We ran Meep, on r2SCAN on Li2Ba6Zn (space group Fmmm) (gap: HSE06, wavelength: 248, period: 100, width: 30, height: 150) and found that its WGP ER (λ = 248 nm) is 4.9 dB and its pass-axis transmittance of the wire grid at 248 nm is 27 %.

We ran Meep, on r2SCAN on Y2Fe2Co15 (space group R-3m) and found that its WGP ER (λ = 248 nm) is 19.6 dB and its pass-axis transmittance of the wire grid at 248 nm is 45 %.

We ran Meep, on r2SCAN+U with the gap of HSE06 on Ca4CoO6 (space group R-3c) and found that its WGP ER (λ = 248 nm) is 11.0 dB and its pass-axis transmittance of the wire grid at 248 nm is 56 %.

We ran Meep, on r2SCAN on Sr2Zn3Si (space group Fmmm) and found that its WGP ER (λ = 248 nm) is 18.6 dB and its pass-axis transmittance of the wire grid at 248 nm is 42 %.

When Dy2Fe14Al3 (space group R-3m) is calculated with Meep, on r2SCAN, the WGP ER (λ = 248 nm) is 19.3 dB and the pass-axis transmittance of the wire grid at 248 nm is 43 %.

When Sc4SiTe3 (space group P2/c) (gap: HSE06, wavelength: 248, period: 100, width: 30, height: 150) is calculated with an index that was given by hand (remark: with an index that was given by hand), the WGP ER (λ = 248 nm) is 19.4 dB, the pass-axis transmittance of the wire grid at 248 nm is 43 %, the film refractive index at 248 nm is 1.45 and the film extinction coefficient at 248 nm is 1.90.

When Hf4CdZn (space group Cmmm) is calculated with Meep, on r2SCAN, the WGP ER (λ = 248 nm) is 28.9 dB and the pass-axis transmittance of the wire grid at 248 nm is 45 %.

We ran Meep, on r2SCAN on Cr2Ga (space group I4/mmm) and found that its WGP ER (λ = 248 nm) is 29.8 dB and its pass-axis transmittance of the wire grid at 248 nm is 46 %.